When Al/Ru-terminated RuAl(110) with adsorbed CH<sub>3</sub>C(CH<sub>3</sub>)C(CH<sub>3</sub>)CH<sub>3</sub> is calculated with rev-vdW-DF2 (remark: this method missed its lab check on binding energies), the ΔG<sub>ads</sub> (harmonic approximation, 200 °C, 10 Pa) is 0.24 eV, the ΔG<sub>ads</sub> (harmonic approximation, 300 °C, 10 Pa) is 0.54 eV and the ΔG<sub>ads</sub> (harmonic approximation, 400 °C, 10 Pa) is 0.84 eV.